intermetallic Ba2Sr2Ga3 (space group C2/m) by r²SCAN -> minimum Ga–Ga interatomic distance 2.61 Å, minimum strontium–gallium bond distance d_min 3.31 Å, minimum barium–gallium bond distance d_min 3.41 Å
Bi3AsS6 (space group Cmc21) by r²SCAN+rVV10 -> theoretical energy band gap 1.58 eV